Calculated properties

## MgSe2TeZn2 (#8)
r2SCAN+rVV10 results
calculated bandgap energy: 0.97 eV